First-principles data

crystal; space group; theory; remark; energy of mixing from BiTe2Cl4 and BiSe2Cl4 in the P-1 structure [meV/atom]
Bi2Te3SeCl8; P1; PET-OMat-S (machine-learned potential); doubtful: it includes the strain energy of another functional's geometry; -4.989